Computed values

r2SCAN+rVV10//rev-vdW-DF2 predicts that the elementary step C$_{2}$H$_{5}$* → C$_{2}$H$_{4}$* + H* on the Al-terminated (110) surface of γ-TiAl (remark: the same calculation in rev-vdW-DF2 missed its lab check; the slab's lower magnetic state isn't used) has a barrier height from the adsorbed reactant to the transition state of 0.97 eV.

RPBE//rev-vdW-DF2 gives the reaction N2H4* → 2 NH2* on Ru(0001) precovered with 1.3 (Cp) per nm² (1.59 nm² cell) a barrier height from the adsorbed reactant to the transition state of 0.43 eV and a reverse activation barrier from the separately adsorbed products of 2.12 eV.

RPBE//rev-vdW-DF2 predicts that SiCl$_{3}$F(a) → SiCl$_{2}$F(a) + Cl(a) on NiSi(111)-Ni/Si (remark: the reactant is unbound in this method, so this means little) has a barrier height from the adsorbed reactant to the transition state of 0.75 eV.

r2SCAN+rVV10//rev-vdW-DF2 gives the reaction NbH3Cp2* → NbH2Cp2* + H* on Si-terminated NbSi2(10-12) (remark: the same calculation in rev-vdW-DF2 missed its lab check; the surface itself rearranges) a barrier height from the adsorbed reactant to the transition state of 0.25 eV and an apparent activation energy relative to the gas-phase reactant of -1.39 eV.

RPBE//rev-vdW-DF2 predicts that WOBr$_{2}$(a) → WOBr(a) + Br(a) on the W(110) facet (remark: an earlier saddle may be higher; the top lies below the separated reactants or products) has a barrier height from the adsorbed reactant to the transition state of -0.32 eV.

RPBE//rev-vdW-DF2 predicts that SiBrCl(ads) → SiCl(ads) + Br(ads) on Si-terminated tetragonal MoSi$_{2}$(112) has a barrier height from the adsorbed reactant to the transition state of 0.18 eV.

optB88-vdW//rev-vdW-DF2 predicts that SiClI$_{2}$(ads) → SiClI(ads) + I(ads) on Si-terminated IrSi(011) (axes b < a < c) (remark: the same calculation in rev-vdW-DF2 missed its lab check) has a barrier height from the adsorbed reactant to the transition state of 0.02 eV.

rev-vdW-DF2 predicts that the reaction Al(CH3CH(CH2)CH3)(acac)* → Al(CH3CH(CH2)CH3)* + acac* on Al-terminated RuAl(100) (acac: acetylacetonate) (remark: this method missed its lab check; DFT didn't follow the whole path) has a barrier height from the adsorbed reactant to the transition state of 2.23 eV.

RPBE//rev-vdW-DF2 predicts that the reaction C2H2* → 2 CH* on Si-terminated C54-TiSi2(111) has a barrier height from the adsorbed reactant to the transition state of 1.39 eV and an apparent activation energy relative to the gas-phase reactant of -0.46 eV.

optB88-vdW//rev-vdW-DF2 gives the elementary step AlH$_{2}$(CH$_{2}$CHCH$_{2}$)* → AlH$_{2}$* + CH$_{2}$CHCH$_{2}$* on CoAl(110) with mixed Al/Co termination (remark: the same calculation in rev-vdW-DF2 missed its lab check) a barrier height from the adsorbed reactant to the transition state of 0.62 eV and an apparent activation energy relative to the gas-phase reactant of -2.82 eV.

rev-vdW-DF2 predicts that the reaction CH2C(O)CHNCH2O* → CH2C(O)CHNCHO* + H* on Cu(111) (remark: this method missed its lab check) has a barrier height from the adsorbed reactant to the transition state of 0.94 eV.

r2SCAN+rVV10//rev-vdW-DF2 gives SiI$_{2}$CH$_{2}$CHCH$_{2}$(ads) → SiICH$_{2}$CHCH$_{2}$(ads) + I(ads) on Si-terminated PtSi(011) (axes b < a < c) (remark: the same calculation in rev-vdW-DF2 missed its lab check) a barrier height from the adsorbed reactant to the transition state of 0.19 eV.

rev-vdW-DF2 gives the reaction CH2CCHCH* → CH2CCHC* + H* on Ir(111) (remark: this method missed its lab check) a barrier height from the adsorbed reactant to the transition state of 0.48 eV.

optB88-vdW//rev-vdW-DF2 gives the reaction Ni(iPr-amd)2* → Ni(iPr-amd)* + iPr-amd* on Al/Ni-terminated NiAl(110) (iPr-amd: N,N'-diisopropylacetamidinate) (remark: the same calculation in rev-vdW-DF2 missed its lab check; the barrier may be far too high, as the path may not begin at the reactant's lowest pose; only an estimate, as no saddle converged) a barrier height from the adsorbed reactant to the transition state of 1.04 eV and an apparent activation energy relative to the gas-phase reactant of -1.32 eV.

rev-vdW-DF2 gives the reaction CN* → C* + N* on Si-terminated CoSi2(111) (remark: this method missed its lab check; a much lower path may exist) a barrier height from the adsorbed reactant to the transition state of 2.29 eV.

optB88-vdW//rev-vdW-DF2 gives CH$_{3}$CH$_{2}$CH$_{2}$C(a) → CH$_{3}$CH$_{2}$CHC(a) + H(a) on Al$_{3}$Sc(111)-Al/Sc (remark: the same calculation in rev-vdW-DF2 missed its lab check) a barrier height from the adsorbed reactant to the transition state of 0.57 eV.

r2SCAN+rVV10//rev-vdW-DF2 gives the dissociation step *CH$_{3}$N(CH)NH$_{2}$ → *CH$_{3}$NCH + *NH$_{2}$ on the (111) facet of Ni (remark: the same calculation in rev-vdW-DF2 missed its lab check) a barrier height from the adsorbed reactant to the transition state of 0.26 eV.

rev-vdW-DF2 gives the reaction Mo(CH3C(O)CC(CH3)O)(acac)2* → Mo(acac)2* + CH3C(O)CC(CH3)O* on Mo(110) (acac: acetylacetonate) (remark: this method missed its lab check) a barrier height from the adsorbed reactant to the transition state of 0.66 eV.

optB88-vdW//rev-vdW-DF2 gives AlH$_{3}$F(a) → AlH$_{3}$(a) + F(a) on IrAl(110)-Al/Ir (remark: the same calculation in rev-vdW-DF2 missed its lab check) a barrier height from the adsorbed reactant to the transition state of 1.33 eV.

RPBE//rev-vdW-DF2 predicts that the reaction CH2CH* → CH2* + CH* on Al-terminated θ-CuAl2(001) has a barrier height from the adsorbed reactant to the transition state of 1.61 eV.

rev-vdW-DF2 predicts that the reaction CHCHC* → CCHC* + H* on Rh(111) precovered with 2.0 CN per nm² (1.01 nm² cell) (remark: this method missed its lab check on clean surfaces' barriers) has a barrier height from the adsorbed reactant to the transition state of 0.82 eV, a reverse activation barrier from the separately adsorbed products of 0.46 eV and a change in transition-state energy from the clean surface, with both energies relative to the gas of 0.07 eV.

rev-vdW-DF2 predicts that the reaction CH2NH* → CH2N* + H* on Si-terminated ZrSi2(021) (axes c < a < b) (remark: this method missed its lab check) has a barrier height from the adsorbed reactant to the transition state of 1.10 eV and an apparent activation energy relative to the gas-phase reactant of -0.85 eV.

rev-vdW-DF2 predicts that the reaction Hf(Cp)* → Hf(cyclo[CCHCHCHCH])* + H* on Si-terminated HfSi(210) (axes b < c < a) (remark: this method missed its lab check) has a barrier height from the adsorbed reactant to the transition state of 0.95 eV.

RPBE//rev-vdW-DF2 gives the reaction Rh(CH2CHCH2)(CO)* → Rh(CO)* + CH2CHCH2* on Al/Rh-terminated RhAl(110) (remark: close to its periodic image, so may depend on the cell's size) a barrier height from the adsorbed reactant to the transition state of 1.29 eV.